[TASK] regular Sn-Al bond with added H near the interface of amorphous Al2O3 on SnO(001), distance from interface 1 into the SnO: 0.7 Å (remark: one site in one model; the passivant doesn't stay bonded at the defect; the defect moves or rebonds away from this site; the same calculation in HSE06 missed its lab check): transition level above valence band of SnO (+1/-1) = 0.22 eV